According to HSE06, with r²SCAN's spin-orbit correction, Zn2BaSe3 (space group Pmn21) (wavelength: 355, thickness: 2000, diameter: 80, bias: 5, gap: HSE06, bands: semilocal) has a calculated band gap in the photodiode of 2.36 eV. At the G₀W₀@r²SCAN, with r²SCAN's spin-orbit correction level, GaInMgTe2Se2 (space group R3m) (wavelength: 430, thickness: 400, diameter: 20, bias: 0.8, gap: G0W0, bands: semilocal) shows a calculated band gap in the photodiode of 2.06 eV. According to HSE06, with r²SCAN's spin-orbit correction, zircon-type YAsO4 (space group I41/amd) (wavelength: 193, thickness: 1000, diameter: 30, bias: 2, gap: HSE06, bands: semilocal) has a calculated band gap in the photodiode of 6.11 eV. According to HSE06, with r²SCAN's spin-orbit correction and a shift set by hand, TlMg2SbO6 (space group R3) (wavelength: 266, thickness: 1000, diameter: 30, bias: 2, gap: HSE06, bands: semilocal, shift: 0.76) (remark: with an input set by hand) has a calculated band gap in the photodiode of 3.91 eV.